Calculated properties

orthorhombic Ga4SnO7 (space group #31) by r²SCAN (remark: signs depend on the cell's orientation) → second-order nonlinear coefficient d33 -1.90 pm/V, second-order nonlinear coefficient d31 1.45 pm/V, second-order nonlinear coefficient d32 1.11 pm/V
K6MgO4 (space group P63mc) by r²SCAN (remark: signs depend on the cell's orientation) → second-order nonlinear coefficient d33 -2.29 pm/V, second-order nonlinear coefficient d31 -0.11 pm/V